At the HSE06 on r²SCAN geometries level, an O atom (bonded to 1 In, 1 Ga and 2 Zn; 2.98 Å from the defect) at interstitial H (charge -1; as H on metal; nearest metals Zn at 1.6 Å, In at 1.9 Å, Zn at 2.6 Å, Ga at 3.0 Å and In at 3.3 Å) in amorphous InGaZnO4 (remark: such values missed their lab check; a learned potential made the glass; usually not the lowest form at this charge) shows a C_Q(¹⁷O) of 2.33 MHz.